Calculated properties

1. SnSi6C3 [Cm], +1.8% shear strain between [100] and [010]: r²SCAN calculated band gap 0.0 eV